Computed values

cubic InP in F-43m, Sb substituting for In (SbIn), electrically neutral by DFT (PBEsol) (remark: from a small supercell, whose images affect the defect strongly; the force constants are rough) → diagonal element of the isotropic on-site force-constant matrix of Sb 7.7 eV/Å²
ZnInGaO4 in R3m, Sb on Zn's site, ordered model, charge +1 by hybrid DFT (HSE06) (remark: its small supercell probably lowers the symmetry) → on-site force constant of Sb along the softest direction 15.4 eV/Å², on-site IFC of Sb (intermediate axis) 16.7 eV/Å², on-site spring constant k_max of antimony in the direction of greatest stiffness 17.2 eV/Å²
B3 AlAs, Sb substituting for As (SbAs), electrically neutral by hybrid DFT (HSE06) → diagonal element of the isotropic on-site force-constant matrix of Sb 11.4 eV/Å²